DFT results

We ran r2SCAN+rVV10 on N2TeSe2 [C2/m] (remark: without LO-TO splitting) and found that its ω_max(Γ) is 2397 1/cm.
When NaLiSiF6 [P312] is calculated with r²SCAN (remark: without LO-TO splitting), the ω_max(Γ) is 734 1/cm.
We ran r2SCAN+rVV10 on palladium bromide [C2/c] (remark: without LO-TO splitting) and found that its ω_max(Γ) is 263 1/cm.
We ran r²SCAN on dipotassium rhodizonate (KC3O3) (remark: without LO-TO splitting) and found that its ω_max(Γ) is 1676 1/cm.